DFT results

K2NiF4-type Sr$_2$TiO$_4$, at 6 GPa by r²SCAN -> change in cell volume -3.849 %
Sn2GeSi (space group R3m), at 0.5 GPa by PBEsol -> change in cell volume -0.865 %
CrTaS$_4$ (space group P-6m2, hexagonal), at 1 GPa by rev-vdW-DF2 -> change in cell volume -2.082 %
BaTi$_2$SnS$_6$ (space group P4/mmm, tetragonal), at 2 GPa by PBE -> change in cell volume -2.498 %
ordered Hf$_{0.5}$Zr$_{0.5}$O$_2$ (space group P4/mmm, tetragonal), at 2 GPa by PBE -> change in cell volume -0.803 %
SrAl$_2$ZrO$_6$ (space group P4/mmm, tetragonal), at 8 GPa by r²SCAN -> change in cell volume -3.395 %
BaZnSe$_2$ (space group P3m1, trigonal), at 0.5 GPa by PBE -> change in cell volume -1.857 %
RuLaBa2O6 (space group R-3), 2.5 GPa by PBE -> change in cell volume -1.962 %
SrAl$_2$PbO$_6$ (space group P4/mmm, tetragonal), at 12 GPa by PBEsol -> change in cell volume -6.298 %
WMoSeTe$_3$ (space group P3m1, trigonal), at 1 GPa by rev-vdW-DF2 -> change in cell volume -2.352 %
Sc2ZnSi (space group P4/mmm), at 1.5 GPa by PBEsol -> change in cell volume -1.629 %
Zn2SSe (space group R3m), at 1 GPa by PBEsol -> change in cell volume -1.314 %